DFT results

According to LAK on r²SCAN geometries, Sn-substituted GaN (P63mc, N-site dopant fraction 2.78%, dopant concentration 1.2×10²¹ cm⁻³) (periodic array of neutral dopants, at the undoped r2SCAN lattice, no spin-orbit coupling) (remark: not checked against measurements) has a ΔE_V on doping (host-core aligned) of -0.112 eV, a Bloch spectral weight of the VB edge of 79 %, a Sn-projected weight of the valence-band edge of 0.6 %, a valence band edge spin splitting (minority minus majority) of 0.014 eV, an E_C(doped) − E_C(undoped) with the host cores aligned of 0.067 eV and a spectral weight retained by the conduction band edge of 91 %. According to HSE06 on r²SCAN geometries, diamond (Fd-3m) with B_C defects at a concentration of 1.4×10²¹ cm⁻³ (site fraction 0.781%) (periodic array of neutral dopants, at the undoped r2SCAN lattice, no spin-orbit coupling) (remark: not checked against measurements) has a ΔE_V on doping (host-core aligned) of 0.226 eV, a Bloch spectral weight of the VB edge of 94 %, a B-projected weight of the valence-band edge of 3.2 %, an E_C(doped) − E_C(undoped) with the host cores aligned of 0.063 eV, a spectral weight retained by the conduction band edge of 99 % and a B contribution to the conduction band minimum of 0.4 %. According to LAK on r²SCAN geometries, rutile GeO2 (P42/mnm) with Mo on 6.25% of the Ge sites (2.2×10²¹ cm⁻³) (periodic array of neutral dopants, at the undoped r2SCAN lattice, no spin-orbit coupling) (remark: not checked against measurements) has a ΔE_V on doping (host-core aligned) of -0.031 eV, a Bloch spectral weight of the VB edge of 99 %, a Mo-projected weight of the valence-band edge of 0.2 %, a valence band edge spin splitting (minority minus majority) of 0.015 eV, an E_C(doped) − E_C(undoped) with the host cores aligned of 0.284 eV and a spectral weight retained by the conduction band edge of 91 %. At the LAK on r²SCAN+rVV10 geometries level, WSe2 (2H polytype, P63/mmc) containing 6.7×10²⁰ Br atoms per cm³ on 2.08% of its Se lattice sites (bulk layered crystal, periodic array of neutral dopants, at the undoped r2SCAN+rVV10 lattice, no spin-orbit coupling) (remark: not checked against measurements) shows a ΔE_V on doping (host-core aligned) of -0.029 eV, a Bloch spectral weight of the VB edge of 99 %, a Br-projected weight of the valence-band edge of 0.2 %, a valence band edge spin splitting (minority minus majority) of 0.008 eV, an E_C(doped) − E_C(undoped) with the host cores aligned of -0.073 eV and a spectral weight retained by the conduction band edge of 94 %. At the TASK on r²SCAN geometries level, cubic BN (F-43m) with a 1.56% Sn fraction on the B sublattice (1.3×10²¹ cm⁻³) (periodic array of neutral dopants, at the undoped r2SCAN lattice, no spin-orbit coupling) (remark: not checked against measurements) shows a ΔE_V on doping (host-core aligned) of -0.013 eV, a Bloch spectral weight of the VB edge of 97 %, a Sn-projected weight of the valence-band edge of 1.0 %, an E_C(doped) − E_C(undoped) with the host cores aligned of -0.125 eV, a spectral weight retained by the conduction band edge of 98 % and a Sn contribution to the conduction band minimum of 7.8 %. At the TASK on r²SCAN geometries level, GaP (F-43m) with O on 3.12% of the P sites (7.7×10²⁰ cm⁻³) (periodic array of neutral dopants, at the undoped r2SCAN lattice, no spin-orbit coupling) (remark: not checked against measurements) shows a ΔE_V on doping (host-core aligned) of -0.076 eV, a Bloch spectral weight of the VB edge of 94 %, an O-projected weight of the valence-band edge of 1.0 %, a valence band edge spin splitting (minority minus majority) of 0.010 eV, an E_C(doped) − E_C(undoped) with the host cores aligned of 0.047 eV and a spectral weight retained by the conduction band edge of 90 %. According to r²SCAN, Nb-doped InGaZnO4 (R3m, 6.25% of In sites, 7.7×10²⁰ cm⁻³) (crystal with Ga and Zn in separate layers, periodic array of neutral dopants, at the undoped r2SCAN lattice, site symmetry 3m, no spin-orbit coupling) (remark: not checked against measurements; another form is close in energy, and other methods may prefer it; its carriers are neither clearly free nor bound) has a ΔE_V on doping (host-core aligned) of 0.009 eV, a Bloch spectral weight of the VB edge of 99 %, a Nb-projected weight of the valence-band edge of 0.0 %, a valence band edge spin splitting (minority minus majority) of 0.000 eV, an E_C(doped) − E_C(undoped) with the host cores aligned of 0.025 eV and a spectral weight retained by the conduction band edge of 96 %. According to r²SCAN, ZnO (P63mc) with As on 6.25% of the Zn sites (2.6×10²¹ cm⁻³) (periodic array of neutral dopants, at the undoped r2SCAN lattice, site symmetry m, no spin-orbit coupling) (remark: not checked against measurements) has a ΔE_V on doping (host-core aligned) of -0.021 eV, a Bloch spectral weight of the VB edge of 66 %, an As-projected weight of the valence-band edge of 0.1 %, an E_C(doped) − E_C(undoped) with the host cores aligned of 0.484 eV, a spectral weight retained by the conduction band edge of 76 % and an As contribution to the conduction band minimum of 7.9 %. According to HSE06 on r²SCAN geometries, AlAs (F-43m) with Si on 6.25% of the Al sites (1.4×10²¹ cm⁻³) (periodic array of neutral dopants, at the undoped r2SCAN lattice, no spin-orbit coupling) (remark: not checked against measurements) has a ΔE_V on doping (host-core aligned) of -0.061 eV, a Bloch spectral weight of the VB edge of 98 %, a Si-projected weight of the valence-band edge of 0.8 %, an E_C(doped) − E_C(undoped) with the host cores aligned of -0.127 eV, a spectral weight retained by the conduction band edge of 98 % and a Si contribution to the conduction band minimum of 6.8 %. At the LAK on r²SCAN geometries level, BP (F-43m) with 3.12% of the B atoms replaced by Ge (1.3×10²¹ cm⁻³) (periodic array of neutral dopants, at the undoped r2SCAN lattice, no spin-orbit coupling) (remark: not checked against measurements) shows a ΔE_V on doping (host-core aligned) of -0.028 eV, a Bloch spectral weight of the VB edge of 99 %, a Ge-projected weight of the valence-band edge of 2.0 %, an E_C(doped) − E_C(undoped) with the host cores aligned of -0.126 eV, a spectral weight retained by the conduction band edge of 97 % and a Ge contribution to the conduction band minimum of 4.6 %. According to r²SCAN, S-doped Ge (Fd-3m, 3.12 at.% substitutional S, 1.4×10²¹ cm⁻³) (periodic array of neutral dopants, at the undoped r2SCAN lattice, no spin-orbit coupling, conduction band edge taken at L) (remark: not checked against measurements; its carriers are neither clearly free nor bound) has a ΔE_V on doping (host-core aligned) of -0.216 eV, a Bloch spectral weight of the VB edge of 90 % and a S-projected weight of the valence-band edge of 3.2 %. At the LAK on r²SCAN geometries level, cubic BN (F-43m) with a 3.12% Sn fraction on the B sublattice (2.7×10²¹ cm⁻³) (periodic array of neutral dopants, at the undoped r2SCAN lattice, no spin-orbit coupling) (remark: not checked against measurements) shows a ΔE_V on doping (host-core aligned) of 0.003 eV, a Bloch spectral weight of the VB edge of 91 %, a Sn-projected weight of the valence-band edge of 2.9 %, an E_C(doped) − E_C(undoped) with the host cores aligned of -0.246 eV, a spectral weight retained by the conduction band edge of 96 % and a Sn contribution to the conduction band minimum of 13 %. At the r²SCAN level, CdTe (F-43m) with In on 6.25% of the Cd sites (9.0×10²⁰ cm⁻³) (periodic array of neutral dopants, at the undoped r2SCAN+rVV10 lattice, no spin-orbit coupling) (remark: not checked against measurements; its carriers are neither clearly free nor bound) shows a ΔE_V on doping (host-core aligned) of -0.030 eV, a Bloch spectral weight of the VB edge of 99 %, an In-projected weight of the valence-band edge of 0.4 %, a valence band edge spin splitting (minority minus majority) of 0.017 eV, an E_C(doped) − E_C(undoped) with the host cores aligned of -0.207 eV and a spectral weight retained by the conduction band edge of 85 %. According to LAK on r²SCAN geometries, ZnSe (F-43m) with Cl on 1.56% of the Se sites (3.4×10²⁰ cm⁻³) (periodic array of neutral dopants, at the undoped r2SCAN lattice, no spin-orbit coupling) (remark: not checked against measurements) has a ΔE_V on doping (host-core aligned) of -0.027 eV, a Bloch spectral weight of the VB edge of 97 %, a Cl-projected weight of the valence-band edge of 0.2 %, an E_C(doped) − E_C(undoped) with the host cores aligned of -0.065 eV, a spectral weight retained by the conduction band edge of 98 % and a Cl contribution to the conduction band minimum of 1.0 %. At the LAK on r²SCAN geometries level, BAs (F-43m) with 6.25% of the B atoms replaced by Si (2.3×10²¹ cm⁻³) (periodic array of neutral dopants, at the undoped r2SCAN lattice, no spin-orbit coupling) (remark: not checked against measurements) shows a ΔE_V on doping (host-core aligned) of -0.088 eV, a Bloch spectral weight of the VB edge of 99 %, a Si-projected weight of the valence-band edge of 2.6 %, an E_C(doped) − E_C(undoped) with the host cores aligned of -0.210 eV, a spectral weight retained by the conduction band edge of 98 % and a Si contribution to the conduction band minimum of 6.7 %. According to TASK on r²SCAN geometries, Sn-doped InGaZnO4 (R3m, 4% of Zn sites, 4.9×10²⁰ cm⁻³) (crystal with Ga and Zn in separate layers, periodic array of neutral dopants, at the undoped r2SCAN lattice, no spin-orbit coupling) (remark: not checked against measurements) has a ΔE_V on doping (host-core aligned) of -0.040 eV, a Bloch spectral weight of the VB edge of 90 %, a Sn-projected weight of the valence-band edge of 0.0 %, an E_C(doped) − E_C(undoped) with the host cores aligned of -0.165 eV, a spectral weight retained by the conduction band edge of 95 % and a Sn contribution to the conduction band minimum of 3.3 %.